Computed values

PET-OMAD-S (machine-learned potential) predicts that LiTiCu4 (space group F-43m) (remark: without LO-TO splitting) has a highest zone-center phonon of 371 cm⁻¹.
hybrid DFT (HSE06) gives trigonal indium tin antimonide InSnSb (space group P3m1) a formation energy of 0.01 eV per atom.
DFT (r2SCAN) predicts that orthorhombic intermetallic Ir5Pt (space group Cmmm) (biaxial ε∥ = -1%, (001) plane) has a lattice constant a of 3.817 Å, a lattice constant b of 11.49 Å, a lattice constant c of 3.888 Å, a density of 22.51 g/cm³, a mean distance to the nearest neighbour of 2.679 Å and a shortest distance from Ir to its first shell of neighbours of 2.642 Å.
PET-MAD-S 1.6 (machine-learned potential) gives SiGe (space group Cm) a volume of 21.4 Å³ per atom.
hybrid DFT (HSE06) gives monoclinic FrTlIBr (space group P2/m) a volume of 49.5 Å³ per atom.
SevenNet-0 (machine-learned potential) gives monoclinic GeTiO4 (space group Cc) (biaxial ε∥ = -2%, (100) plane) a volume of 20.9 Å³ per atom.
r2SCAN+D3(BJ)-ATM predicts that trigonal lithium titanium fluoride Li2TiF6 (space group P-31m) has a mean electronic relative permittivity of 2.472, a long-wavelength refractive index (mean over directions) of 1.572 and a birefringence (extraordinary less ordinary index) of 0.013.
MACE-MPA-0 (machine-learned potential) gives hexagonal zirconium palladium silicide ZrPdSi (space group P-62m) a formation energy of -0.95 eV per atom.
GAM gives SrZrPt2Zn2 (space group P-3m1) a formation energy of -0.41 eV per atom.
DFT (r2SCAN) gives tetragonal strontium silver sulfide SrAg2S2 (space group I4/mmm) (remark: doubtful) a hole mass (harmonic mean over directions) of 0.674 m_e.
HSE06+D3(BJ) gives monoclinic hafnium tin selenide HfSnSe4 (space group Cm) a volume of 24.4 Å³ per atom.
evGW@r2SCAN predicts that hexagonal GaBNAs (space group P-6m2) has a calculated band gap of 0.37 eV.
DFT-PBEsol gives rhombohedral intermetallic VFe2Ni (space group R-3m) (constrained to the MnFe2Ni lattice) a magnetic moment of 0.71 μB per atom.
DFT (r2SCAN) predicts that tetragonal vanadium tantalum titanium carbide V3Ta2TiC6 (space group P4mm) has a density of 8.808 g/cm³, a mean distance to the nearest neighbour of 2.075 Å, a lattice constant a of 3.047 Å, a lattice constant c of 12.89 Å and a mean distance from the Ti site to its 6 nearest neighbours of 2.158 Å.
PET-MAD-S 1.6 (machine-learned potential) predicts that rhombohedral indium gallium arsenide In6GaAs7 (space group R3m) (remark: without LO-TO splitting) has a highest zone-center phonon of 253 cm⁻¹.
r2SCAN+D3(BJ) predicts that monoclinic Bi3SbSe6 (space group Pm) has a formation energy of -0.40 eV per atom.